Simulation summary

tin diselenide (space group Pa$\bar{3}$, #205) / DFT-HSE06 (remark: doubtful: it includes the strain energy of another functional's geometry) / energy relative to the I4/mcm structure -4.04 meV/atom
InAlS$_{2}$ (space group I$\bar{4}$2d, #122) / RPA@r2SCAN / energy relative to the I4/mcm structure 91.28 meV/atom
Zr$_{2}$Sn (space group P6$_{3}$/mmc, #194) / DFT-PBEsol / energy relative to the I4/mcm structure -49.67 meV/atom
TlSe-type InGaSe2 (space group I4/mcm), started as P4/ncc / MACE-MPA-0 (machine-learned potential) / energy relative to the I4/mcm structure -11.62 meV/atom
InAlTe$_{2}$ (space group I4/mcm, #140), initial space group C2/c / DFT-PBEsol / energy relative to the I4/mcm structure 0 meV/atom
dizirconium silicide (space group P6$_{3}$/mmc, #194) / SevenNet-l3i5 (machine-learned potential) / energy relative to the I4/mcm structure 148.1 meV/atom
Ca2Ag (space group P-62m) / DFT-HSE06 (remark: doubtful: it includes the strain energy of another functional's geometry) / energy relative to the I4/mcm structure 0.7 meV/atom